- Li2MgCoF6 in R3, Zn substituting for Li (6-fold site), 1 in 8: r2SCAN+rVV10 net spin magnetization integrated over the cell 11 μ_B, max. atomic spin moment m_s 2.595 μ_B
- Ga3PAs2 in Cc, no. 9, (010) surface, slab thickness = 17.8 Å: TASK computed bandgap energy 1.71 eV
- Y2ScAlO6 in P2_1/c, no. 14: GGA-PBEsol ΔH_f -3.52 eV per atom
- IrPTe in Pca21: HSE a 6.029 angstrom, lattice constant b 6.057 angstrom, c-axis lattice parameter 6.022 angstrom, theoretical density 10.59 g cm⁻³, average nearest-neighbor distance 2.417 angstrom, minimum interatomic distance 2.378 angstrom
- Ni6Zn2C in P4/mmm, no. 123: GGA-PBEsol computed bandgap energy 0.00 eV
- Y3C2 in R-3m, no. 166, (11-20) surface, slab thickness = 5.4 Å: vdW-DF3-opt2 (remark: doubtful: it includes the strain energy of another functional's geometry) specific surface energy 1.63 J/m²
- TiTa2V3C3 in P3m1, no. 156: HSE average DOS within approximately ±0.4 eV of the Fermi level 0.368 states/eV per atom
- lead sulfide (PbS) in P6_3/mmc, no. 194, indium atom occupying a lead lattice site, 1 of 18 replaced: MACE-MPA-0 (machine-learned potential) ΔE_sub 0.18 eV
- Co5Ni in P-62m, no. 189: HSE (remark: doubtful: the cells may be in different spin or electronic states, so their differences needn't come from the stated change) average DOS within approximately ±0.2 eV of the Fermi level 0.509 states/eV per atom, spin polarization near E_F -59.11 %, max. atomic spin moment m_s 2.053 μ_B
- Al2AsBi in I-42d, no. 122: r²SCAN computed bandgap energy 1.15 eV
- AgAuLiPO4 in I-4, no. 82: MACE-MPA-0 (machine-learned potential) ΔH_f -1.48 eV per atom
- HfCo4Ge6 in I-42m, (001) surface, 12.8 Å film: GAM average DOS within approximately ±0.2 eV of the Fermi level 0.486 states/eV per atom
- DyBiV2O8 in I-4m2, no. 119: r²SCAN ΔH_f -2.70 eV per atom
- Cs2CuAuI6 in I4/mmm, neutral I vacancy (6-fold site), 30-atom cell: HSE computed largest spacing between adjacent energy levels near the Fermi level 1.746 eV, computed E_LUMO − E_HOMO 0.928 eV, net spin magnetization integrated over the cell 1 μ_B, max. atomic spin moment m_s 0.311 μ_B
- ordered CoAs0.25Sb0.75 in Pmm2, no. 25, tin atom occupying an arsenic lattice site, 1 of 4 replaced: r²SCAN average DOS within approximately ±0.4 eV of the Fermi level 0.664 states/eV per atom
- BiSb3Se8 in P1: r2SCAN+D3(BJ) average volume per atom 28.5 A^3/atom